According to DFT (r2SCAN), the (323) twin boundary in MoSi2 with the C11b structure (remark: not checked against measurements) has a work of separation of 3.33 J m⁻². At the RPBE level, the Σ21 (4-21)[11-2] symmetric tilt grain boundary in rock-salt HfN (remark: not checked against measurements) shows a work of separation of 2.24 J m⁻². According to RPBE, the Σ27 (552)[1-10] symmetric tilt grain boundary in fcc Cu (remark: not checked against measurements) has a work of separation of 1.84 J m⁻². According to RPBE, the Σ5 (430)/(100)[001] asymmetric tilt grain boundary in fcc Rh (remark: not checked against measurements) has a work of separation of 2.95 J m⁻². According to DFT (r2SCAN), the (40-45) TB in WC-type TaN (remark: not checked against measurements; a lower structure may exist; the cut leaves faces that lie above the crystal's plain ones) has a work of separation of 4.55 J m⁻². At the DFT (r2SCAN) level, the fcc Ir(001) / 6.8 F atoms per nm² / fcc Ir(001) junction (listed from the bottom up, close-packed rows parallel) (remark: this method missed its lab check; an idealized interface; the parted faces rebuild; a lower structure may exist) shows an interface-stack work of separation, weakest plane of 3.40 J m⁻². At the RPBE level, the Σ3 (111)[1-10] symmetric tilt grain boundary in CsCl-type IrAl (remark: not checked against measurements) shows a work of separation of 2.93 J m⁻². According to RPBE, the symmetric [010] tilt grain boundary on the (701) plane in beta-tin (remark: not checked against measurements; may depend on the cell's size; the boundary is a wide layer) has a work of separation of 0.38 J m⁻². At the DFT-PBEsol level, the Σ67 (972)[-111] symmetric tilt grain boundary in bcc W (remark: not checked against measurements) shows a work of separation of 5.06 J m⁻². According to RPBE, the Σ97 (978)[11-2] symmetric tilt grain boundary in bcc Mo (remark: not checked against measurements) has a work of separation of 3.78 J m⁻². According to DFT (r2SCAN), the Σ33(225)[1-10] STGB in an fcc aluminum bicrystal (remark: not checked against measurements; a lower structure may exist; the work of separation may be too high; may not be converged; the cut leaves faces that lie above the crystal's plain ones; may depend on the cell's size) has a work of separation of 1.84 J m⁻². At the DFT-PBEsol level, (1 1 -2 11)[1-100] STGB in hcp Ru (remark: not checked against measurements) shows a work of separation of 4.65 J m⁻².